We ran optPBE-vdW on a two-dimensional (2D) nanosheet of Hf2TiS4Se2 (No. 12) (2-layer-thick film) and found that its electron affinity is 5.62 eV.

When SnCd2HgS4 (No. 82) is calculated with PET-OMAD-S (machine-learned potential) (remark: doubtful: the cell and its end members may not have kept one structure), the energy of mixing from SnHg3S4 and SnCd3S4 in the I-42m structure is 1.991 meV/atom.

We ran PBEsol on NaBa3SrTa3O12 (No. 166) and found that its mean electron mass is 0.79 electron masses.

When a two-dimensional (2D) nanosheet of Ni2Al2Se5 (No. 164) (1-layer) is calculated with rVV10 (remark: not the ground state; doubtful), the work function is 4.06 eV.